Calculated properties

## Si(100)-(2×1) surface with every surface dimer terminated by one H per atom, etch step (*Si)2(*SiH)SiH + H2(g) → (*Si)2SiH2 + *SiH2 (H2 breaking the Si-Si dimer bond), periodic surface cell, 1.18 nm² in area
r²SCAN+rVV10 results
remark: this method missed its lab check on barriers
ΔE‡ relative to the adsorbed state: 2.53 eV
transition-state energy relative to the separated reactants: 2.50 eV
reverse activation energy: 2.71 eV
effective barrier, defined as the largest rise from any state to a later state: 2.53 eV